Simulation summary

- Ti2MnRh2CoAl2 in P-4m2: HSE06 (remark: doubtful: the average over energy may be far from the value at the Fermi level itself, and can even change the other way) density of states within about 0.4 eV of the Fermi energy 0.078 states/eV per atom